Computed values

[DFT (r2SCAN)] TiAu2Cu [P4mm]: Drude plasma energy ħω_p along the c axis = 4.121 eV, direction-averaged ρλ = 14.25 10⁻¹⁶ Ω m², (ρλ)_ab = 13.90 10⁻¹⁶ Ω m², c-axis resistivity–mean free path product = 15.00 10⁻¹⁶ Ω m²